Simulation summary

MgF2 (100)/GaP (110)
functional: r2SCAN+rVV10
work of separation: 0.496 J/m²
shortest distance across: 1.95 Å
interface dipole: -0.535 eV

Mg in Al at 800 K
functional: r²SCAN
free energy of segregation to grain boundaries: -0.314 eV
segregation energy at the deepest site: -0.421 eV
volume added per dissolved atom: 5.55 Å³

P21/m PbTi3O7(101) on R-3m RbDyS2(11-20)
functional: r2SCAN+rVV10 with HSE06 band edges
remark: 4f levels left out
valence offset (film less substrate): -1.23 eV
conduction offset (film less substrate): -1.08 eV

film of tetragonal GeO2 (100) on BaSnO3 (100)
functional: r2SCAN+rVV10 with HSE06 band edges
valence offset (film less substrate): -0.192 eV
conduction offset (film less substrate): 0.974 eV

stack with a mixed oxide of beryllium (50%) and ytterbium (50%) between amorphous SiO2 and amorphous HfO2
functional: r²SCAN
remark: a learned potential made the glass
threshold shift: 0.026 V
added thickness: 1.78 Å
energy per cation from its crystalline oxide: 0.292 eV

Mg3Ga2Se6 (C2, monoclinic)
functional: derived from HSE06 and from an estimate of the branch point (r2SCAN)
shifted height of the branch point above the conduction-band bottom: -0.942 eV

Fm-3m AgCl(110) on P42/mnm SnO2(110)
functional: r2SCAN+rVV10
work of separation: 0.946 J/m²
shortest distance across: 2.13 Å
interface dipole: 0.0408 eV

film of RbDyS2 (10-14) on tetragonal BaTiO3 (210)
functional: r2SCAN+rVV10 with HSE06 band edges
remark: 4f levels left out
valence offset (film less substrate): 1.02 eV
conduction offset (film less substrate): 0.872 eV